Task: estimate the r2SCAN+D3(BJ) result for a neutral germanium vacancy defect (Vac_Ge) (site 2 of 2) in Zn3Ga2Ge3N8 (P-4) (32-atom supercell).
Answer: calculated widest gap near the Fermi level 0.721 eV and calculated gap between filled and empty levels 0.000 eV